Computed values

Within DFT (r2SCAN), a single interstitial Pb atom in a-Al₂O₃ (charge state +3, averaged over the lowest-energy site in each cell) (remark: this method missed its lab check; a learned potential made the glass; charge or spin leaves the guest in some cells) is found to have a distance from Pb to its nearest atom of 2.24 Å.